We ran r2SCAN ΔSCF on r2SCAN+rVV10 geometries on a surface Ti atom (bonded to 5 N, and to Cl of the adsorbate; level with the adsorbate-free surface's top heavy atom; one of 2 alike) beside the adsorbed product of the step MoO2Cl2 → MoO2Cl* + Cl* on clean TiN(100) surface (surface coverage 0.86 nm⁻²) (remark: its lab check passed, but had no case like this; the product may have lower forms) and found that its titanium 2p3/2 core-electron binding energy shift (ΔCEBE) from the same level in the substrate is 0.29 eV, its Ti 2p3/2 initial-state shift vs. the substrate line is 0.42 eV and its relaxation contribution to the Ti 2p3/2 chemical shift with respect to the substrate peak is -0.13 eV.